DFT results

Calculations on Mo interstitial inside the layer of free-standing monolayer 2H-WS2 with hybrid DFT (HSE06) (remark: the same atoms are lower as another defect; not checked against measurements) yield a binding energy of the free neutral atom to the sheet (positive if bound) of -0.04 eV. With hybrid DFT (HSE06), we obtain for an adatom of Cl on the S face on free-standing monolayer WSSe (Janus 2H) (remark: not checked against measurements) a binding energy of the free neutral atom to the sheet (positive if bound) of 0.54 eV. Calculations on an adatom of Zn on free-standing monolayer 2H-WSe2 with rev-vdW-DF2 (remark: not checked against measurements) yield a binding energy of the free neutral atom to the sheet (positive if bound) of 0.15 eV. Calculations on an adatom of Cr on free-standing monolayer 1T-PtSe2 with rev-vdW-DF2 (remark: the same atoms are lower as another defect; not checked against measurements) yield a binding energy of the free neutral atom to the sheet (positive if bound) of 2.04 eV.